First-principles data

Within r2SCAN with spin–orbit coupling, holes in GaVO<sub>4</sub> (C2/m, #12) is found to have a Seebeck coefficient at 600 K (doping 1e+18 per cm³) of 791 μV/K, a Seebeck coefficient at 600 K (doping 1e+19 per cm³) of 593 μV/K, a Seebeck coefficient at 600 K (doping 1e+20 per cm³) of 395 μV/K and a Seebeck coefficient at 600 K (doping 1e+21 per cm³) of 202 μV/K.
Holes in Sr<sub>2</sub>CaO<sub>3</sub> (P-3m1, #164) was studied in r2SCAN with spin–orbit coupling, where its Seebeck coefficient at 600 K (doping 1e+18 per cm³) equals 801 μV/K, its Seebeck coefficient at 600 K (doping 1e+19 per cm³) equals 603 μV/K, its Seebeck coefficient at 600 K (doping 1e+20 per cm³) equals 407 μV/K and its Seebeck coefficient at 600 K (doping 1e+21 per cm³) equals 225 μV/K.
Electrons in RhAsS<sub>4</sub> (C2/m, #12) was studied in r2SCAN with spin–orbit coupling (remark: The undoped crystal's own electrons and holes change the coefficient by 10 μV/K or more up to 10¹⁹ per cm³ at 900 K, and the second set's often at heavier doping and lower temperature too. Those values hang on the gap, and on giving electrons and holes the same relaxation time. r2SCAN usually makes a gap too narrow. HSE06 gives these bands a gap of 1.41 eV), where its Seebeck coefficient at 600 K (doping 1e+18 per cm³) equals -607 μV/K, its Seebeck coefficient at 600 K (doping 1e+19 per cm³) equals -413 μV/K, its Seebeck coefficient at 600 K (doping 1e+20 per cm³) equals -240 μV/K and its Seebeck coefficient at 600 K (doping 1e+21 per cm³) equals -138 μV/K.
Electrons in MoTe<sub>2</sub> (P-6m2, #187) was studied in HSE06 with spin–orbit coupling, where its Seebeck coefficient at 600 K (doping 1e+18 per cm³) equals -716 μV/K, its Seebeck coefficient at 600 K (doping 1e+19 per cm³) equals -518 μV/K, its Seebeck coefficient at 600 K (doping 1e+20 per cm³) equals -322 μV/K and its Seebeck coefficient at 600 K (doping 1e+21 per cm³) equals -140 μV/K.
Electrons in pre-perovskite PbTiO3 (I4/m) was studied in HSE06 with spin–orbit coupling, where its Seebeck coefficient at 600 K (doping 1e+18 per cm³) equals -620 μV/K, its Seebeck coefficient at 600 K (doping 1e+19 per cm³) equals -422 μV/K, its Seebeck coefficient at 600 K (doping 1e+20 per cm³) equals -228 μV/K and its Seebeck coefficient at 600 K (doping 1e+21 per cm³) equals -66 μV/K.
Holes in SrZr<sub>4</sub>(PO<sub>4</sub>)<sub>6</sub> (R-3, #148) was studied in r2SCAN with spin–orbit coupling (remark: The holes are so heavy that they may hop rather than move in bands, which the calculation assumes), where its Seebeck coefficient at 600 K (doping 1e+18 per cm³) equals 822 μV/K, its Seebeck coefficient at 600 K (doping 1e+19 per cm³) equals 624 μV/K, its Seebeck coefficient at 600 K (doping 1e+20 per cm³) equals 425 μV/K and its Seebeck coefficient at 600 K (doping 1e+21 per cm³) equals 225 μV/K.
Holes in Ca<sub>2</sub>Nb<sub>2</sub>O<sub>7</sub> (Fd-3m, #227) was studied in HSE06 with spin–orbit coupling, where its Seebeck coefficient at 600 K (doping 1e+18 per cm³) equals 779 μV/K, its Seebeck coefficient at 600 K (doping 1e+19 per cm³) equals 581 μV/K, its Seebeck coefficient at 600 K (doping 1e+20 per cm³) equals 383 μV/K and its Seebeck coefficient at 600 K (doping 1e+21 per cm³) equals 191 μV/K.
Within HSE06 with spin–orbit coupling, electrons in Ag<sub>2</sub>TeF<sub>6</sub> (P4<sub>2</sub>/mnm, #136) is found to have a Seebeck coefficient at 600 K (doping 1e+18 per cm³) of -751 μV/K, a Seebeck coefficient at 600 K (doping 1e+19 per cm³) of -552 μV/K, a Seebeck coefficient at 600 K (doping 1e+20 per cm³) of -354 μV/K and a Seebeck coefficient at 600 K (doping 1e+21 per cm³) of -157 μV/K.
Within r2SCAN with spin–orbit coupling, electrons in SrSb<sub>2</sub> (P2<sub>1</sub>/m, #11) (remark: The undoped crystal's own electrons and holes change the coefficient by 10 μV/K or more up to 10¹⁹ per cm³ at 300 K, up to 10²⁰ at 600 K and up to 10²⁰ at 900 K, and the second set's often at heavier doping and lower temperature too. Those values hang on the gap, and on giving electrons and holes the same relaxation time. r2SCAN usually makes a gap too narrow. HSE06 gives these bands a gap of 0.07 eV) is found to have a Seebeck coefficient at 600 K (doping 1e+18 per cm³) of -40 μV/K, a Seebeck coefficient at 600 K (doping 1e+19 per cm³) of -62 μV/K, a Seebeck coefficient at 600 K (doping 1e+20 per cm³) of -183 μV/K and a Seebeck coefficient at 600 K (doping 1e+21 per cm³) of -108 μV/K.
Within r2SCAN with spin–orbit coupling, electrons in MgO (Fm-3m, #225) is found to have a Seebeck coefficient at 600 K (doping 1e+18 per cm³) of -455 μV/K, a Seebeck coefficient at 600 K (doping 1e+19 per cm³) of -261 μV/K and a Seebeck coefficient at 600 K (doping 1e+20 per cm³) of -98 μV/K.
Electrons in monoclinic Ga<sub>2</sub>S<sub>3</sub> (Cc, #9) was studied in r2SCAN with spin–orbit coupling, where its Seebeck coefficient at 600 K (doping 1e+18 per cm³) equals -431 μV/K, its Seebeck coefficient at 600 K (doping 1e+19 per cm³) equals -239 μV/K, its Seebeck coefficient at 600 K (doping 1e+20 per cm³) equals -96 μV/K and its Seebeck coefficient at 600 K (doping 1e+21 per cm³) equals -91 μV/K.
Within r2SCAN with spin–orbit coupling, holes in CdAlSbSe (R3m, #160) (remark: The undoped crystal's own electrons and holes change the coefficient by 10 μV/K or more up to 10¹⁸ per cm³ at 900 K, and the second set's often at heavier doping and lower temperature too. Those values hang on the gap, and on giving electrons and holes the same relaxation time. r2SCAN usually makes a gap too narrow. HSE06 gives these bands a gap of 1.06 eV) is found to have a Seebeck coefficient at 600 K (doping 1e+18 per cm³) of 480 μV/K, a Seebeck coefficient at 600 K (doping 1e+19 per cm³) of 288 μV/K, a Seebeck coefficient at 600 K (doping 1e+20 per cm³) of 135 μV/K and a Seebeck coefficient at 600 K (doping 1e+21 per cm³) of 55 μV/K.
Within r2SCAN with spin–orbit coupling, holes in Ba<sub>3</sub>Ga<sub>2</sub>HfO<sub>8</sub> (P-3m1, #164) (remark: The holes are so heavy that they may hop rather than move in bands, which the calculation assumes) is found to have a Seebeck coefficient at 600 K (doping 1e+18 per cm³) of 792 μV/K, a Seebeck coefficient at 600 K (doping 1e+19 per cm³) of 593 μV/K, a Seebeck coefficient at 600 K (doping 1e+20 per cm³) of 395 μV/K and a Seebeck coefficient at 600 K (doping 1e+21 per cm³) of 198 μV/K.
Within r2SCAN with spin–orbit coupling, electrons in beta-SbO<sub>2</sub> is found to have a Seebeck coefficient at 600 K (doping 1e+18 per cm³) of -616 μV/K, a Seebeck coefficient at 600 K (doping 1e+19 per cm³) of -418 μV/K, a Seebeck coefficient at 600 K (doping 1e+20 per cm³) of -224 μV/K and a Seebeck coefficient at 600 K (doping 1e+21 per cm³) of -64 μV/K.
Electrons in Ba3(PO4)2 (R-3m) was studied in HSE06 with spin–orbit coupling, where its Seebeck coefficient at 600 K (doping 1e+18 per cm³) equals -698 μV/K, its Seebeck coefficient at 600 K (doping 1e+19 per cm³) equals -500 μV/K, its Seebeck coefficient at 600 K (doping 1e+20 per cm³) equals -303 μV/K and its Seebeck coefficient at 600 K (doping 1e+21 per cm³) equals -123 μV/K.
Holes in Ca2AsPO7 (Cm) was studied in r2SCAN with spin–orbit coupling, where its Seebeck coefficient at 600 K (doping 1e+18 per cm³) equals 760 μV/K, its Seebeck coefficient at 600 K (doping 1e+19 per cm³) equals 562 μV/K, its Seebeck coefficient at 600 K (doping 1e+20 per cm³) equals 364 μV/K and its Seebeck coefficient at 600 K (doping 1e+21 per cm³) equals 170 μV/K.